Calculated properties

When monoclinic ZnGa₂TeS₃ (space group No. 10) is calculated with r2SCAN+rVV10, the compression modulus is 40 GPa.